First-principles data

compound, symmetry, case, measured, functional, remark, result
rhombohedral PtAg3(11-20), R-3m, film thickness 5.6 Å, -, HISS, -, density of states within about 0.2 eV of the Fermi level 0.271 states/eV per atom
AgAl, Fd-3m, "Zn substituting for Al, 1 in 16", -, DFT-r2SCAN, -, substitution energy 0.09 eV
triclinic CuMnGaSeS2, P1, -, -, GW (G0W0@r2SCAN), not the ground state, computed band gap 1.24 eV
trigonal Pt2Ag(0001), P-3m1, film thickness 14.0 Å, -, EAM (force field), -, surface energy 2.88 J/m²
chalcopyrite ZnSiAs2, -, "Ge_Zn, 10% Ge-doped", "undoped ZnSiAs2 (chalcopyrite, I-42d): band gap = 1.7 eV (300 K, direct)", DFT-HSE06, -, computed widest gap near the Fermi level 0.993 eV; computed gap between filled and empty levels 0.407 eV
monoclinic HgZnSTe, P2, "Bi_Te (next to 1 Hg and 3 Zn), 1 out of 6", -, r2SCAN+D3(BJ), -, substitution energy 1.71 eV
rhombohedral Fr2HCl, R-3m, -, -, GAM, doubtful, hole mass (harmonic mean over directions) 3.506 m_e
Cu3Au-type VIr3, -, "Ti_Ir, 1 out of 24", -, DFT-PBEsol, -, density of states within about 0.4 eV of the Fermi level 0.692 states/eV per atom
Ir3Zn7, C2/m, "(100) surface, 6.7 Å film", -, DFT-HSE06, -, computed band gap 0.00 eV
LiAlS2, R3m, -, -, DFT-HSE06, -, computed band gap 3.29 eV
cubic Fe3Ge, Pm-3m, "Zn_Ge, 1 out of 8", -, DFT-PBEsol, -, lattice constant a 3.586 Å; mean distance from the doped site to its 12 nearest neighbours 2.532 Å; change in volume per atom 0.235 %
orthorhombic Bi2Se2Te(100), Immm, film thickness 12.7 Å, -, HSE12s, -, electron affinity 4.22 eV
orthorhombic Cr3CN(110), Cmcm, film thickness 5.3 Å, -, v2-sregTM, -, work function 4.26 eV
tetragonal Cu3AsS4, I-42m, -, -, vdW-DF2, -, density of states within about 0.4 eV of the Fermi level 0.203 states/eV per atom
cubic perovskite SrSiO3, -, "Ir_Si, 12.5% Ir-doped", -, DD-r2SCANH, "doubtful: the cells may be in different spin or electronic states, so their differences needn't come from the stated change", computed widest gap near the Fermi level 2.731 eV; computed gap between filled and empty levels 2.327 eV; largest spin moment on one atom 0.643 μB
tetragonal TiVZn4, P4/mmm, -, -, DFT-HSE06, doubtful: it includes the strain energy of another functional's geometry, energy of formation -0.08 eV per atom
orthorhombic CdNiF4(010), Cmmm, film thickness 10.4 Å, -, DFT-PBEsol, -, ionization potential 6.17 eV
Ta2Nb2W5, Immm, -, -, r2SCAN+D3(BJ)-ATM, -, volume 16.6 Å³ per atom
orthorhombic GeS2(100), Fdd2, film thickness 9.2 Å, -, WC, doubtful: it includes the strain energy of another functional's geometry, surface energy 0.40 J/m²
beta′-MoO3, P21/c, "Ni substituting for Mo (site 1 of 2), 1 in 8", -, DFT-HSE06, doubtful: it includes the strain energy of another functional's geometry, substitution energy 9.52 eV
Ca2Ni, Pnma, "(010) surface, 5.9 Å film", -, HSE12s, -, work function 2.82 eV
hexagonal Gd2O3(0001), P-3m1, film thickness 17.5 Å, -, DFT-r2SCAN, -, largest spin moment on one atom 6.752 μB
tetragonal Ta4VGe3, I4/mcm, -, -, DFT-r2SCAN, -, volume 15.8 Å³ per atom
trigonal Sr3Mg2Au4Ga2, P-3m1, -, -, DFT-r2SCAN, -, lattice constant a 4.501 Å; lattice constant c 16.09 Å